DFT results

Formula; Space group; System; Theory; Remark; Result
acetylacetonate ligand transfer to the Al/Sc-terminated Al3Sc(111) surface (AlH(acac)* → AlH* + acac*); -; acac: acetylacetonate; harmonic transition-state theory on optB88-vdW//rev-vdW-DF2; "the same calculation in rev-vdW-DF2 missed its lab check on barriers; DFT didn't follow the whole path"; "log10(k1/s⁻¹), forward step, T = 200 °C 5.4; log10(k1/s⁻¹), forward step, T = 300 °C 6.4; log10(k1/s⁻¹), forward step, T = 400 °C 7.1; log10 of the reverse rate constant in s⁻¹ at 300 °C, per site at unit coverages 7.5"
monoclinic zirconium dioxide; P21/c; titanium-silicon pair (Ti_Zr–Si_Zr), charge 0, C1 symmetry, local vibrational mode: the 2nd highest of 3, mainly a stretch of O-Si; PBEsol at r2SCAN's lattice; "its lab check passed, but had no case like this; the structure may be metastable in r2SCAN"; ν_harm 847 cm^-1
the reaction cyclo[CH(SiH)CHCHCHCH]* → cyclo[CH(Si)CHCHCHCH]* + H* on Si-terminated tetragonal MoSi2(112); -; -; rev-vdW-DF2; "this method missed its lab check; the surface itself rearranges; the barrier may be too low, as DFT didn't follow the whole path"; Ea from the adsorbed reactant 0.77 eV
the aqueous cleavage of the Si-H bond of Si(OSiH3)3-H (a cluster model of silicon's native oxide) by H3PO4; -; 3 further explicit waters, etchant at 1 mol/L, associative path; ωB97M-V/C-PCM//B3LYP-D4; "this method missed its lab check; the change with temperature is unreliable"; "per-bond log10 TST rate (rate in s⁻¹) for 1 M etchant at T = 80 °C -6.2; per-bond log10 TST rate (rate in s⁻¹) for 1 M etchant at T = 160 °C -4.9"
Zn+Si co-substituted Al0.75Sc0.25N in the zinc blende structure (cation site fractions: Zn 2.08%, Si 2.08%); -; stress-free, Al34Sc12SiZnN48 SQS supercell, one configuration; r2SCAN+rVV10; -; volume/cation 22.62 Å3
dissociation of FeCl2(CO)3 into FeCl(CO)3 and Cl in the gas phase; -; -; PBE0-D3(BJ)//ωB97X-D3(BJ); "not checked against measurements; a ground state's spin is unsure"; dissociation energy at 0 K 2.72 eV
an isolated pair of neutral Ar and Mo atoms; -; lowest electronic state found, relative to the separate atoms; scalar-relativistic LDA; not checked against measurements; "potential energy of interaction with the atoms 1.2 Å apart 52.79 eV; potential energy of interaction with the atoms 1.3 Å apart 35.28 eV; potential energy of interaction with the atoms 1.4 Å apart 23.58 eV; potential energy of interaction with the atoms 1.5 Å apart 15.72 eV; potential energy of interaction with the atoms 1.6 Å apart 10.43 eV; potential energy of interaction with the atoms 1.8 Å apart 4.578 eV"
N on O's site in amorphous In-Ga-Zn oxide (In:Ga:Zn = 4:2:3); -; at an O site originally bonded to Ga at 1.85 Å, In at 2.09 Å, In at 2.14 Å, Fermi level at the conduction band minimum, against ½N2 and ½O2; HISS; "a learned potential made the glass; not checked against measurements, and a related check on crystals missed; one site in one model"; E^f (q = +1) 6.46 eV